At the r2SCAN+rVV10 level, Fe3(OH)Cl5 (space group Cm) shows a density of 3.34 g/cm³ and an atomization energy per atom of 3.82 eV/atom.

At the r2SCAN+rVV10 level, Ca1 O11 P4 (space group P21/c, monoclinic) shows a density of 2.38 g/cm³, a ΔE vs. competing phases of -6 meV atom⁻¹ and an atomization energy per atom of 5.49 eV/atom.

At the r2SCAN+U level, FeZrCl6 (space group P312) shows a density of 2.76 g/cm³ and a ΔE vs. competing phases of -4 meV atom⁻¹.

According to r²SCAN, S1 Se1 Sr2 (space group R-3m, rhombohedral) has a density of 4.07 g/cm³, a ΔE vs. competing phases of 6 meV atom⁻¹ and an atomization energy per atom of 4.68 eV/atom.